First-principles data

- MeSH adsorbed on Mo(110), with half a layer of O in threefold hollows (2×1), intact molecule, surface coverage 0.89 nm^-2: vdW-DF2 (remark: not checked against measurements; at best metastable, as a reacted form is lower in r2SCAN+rVV10) ΔE_ads (negative means binding) -0.76 eV
- hexafluorobutadiene adsorbed on bare α-quartz SiO2(0001), closed by siloxane bridges, intact molecule, surface coverage 0.70 nm^-2: ωB97M-V//r2SCAN+rVV10 (remark: not checked against measurements) ΔE_ads (negative means binding) -0.43 eV
- NF3 on hydroxylated anatase TiO2(001) with 4.7 terminal OH per nm², intact molecule, surface coverage 0.78 nm^-2: RPBE-D3//r2SCAN+rVV10 (remark: not checked against measurements; the real surface's reconstruction is left out; at best metastable, as a reacted form is lower in r2SCAN+rVV10) ΔE_ads (negative means binding) -0.16 eV
- Si-terminated C54-TiSi2(111) surface with adsorbed cyclo[CH(SiCl3)CHCHCHCH]: rev-vdW-DF2 (remark: this method missed its lab check) binding energy to the surface (negative if bound) -0.78 eV, formation energy ΔE_f with respect to gaseous HCl, SiH4, CH4 and H2 2.66 eV